Simulation summary

Formula & Method & Remark & Enthalpy change of the reaction at 298 K [eV] \\
\hline
reaction Ti(C6H6)2(g) + 4 SiH2I2(g) → TiSi2(s) + 2 C6H6(g) + 2 SiHI3(g) + 2 H2(g) + 2 HI(g) & ωB97M(2) with measured sublimation enthalpies and rev-vdW-DF2's formation energy of the solid & the same calculation in ωB97M-V missed its lab check & -0.78 \\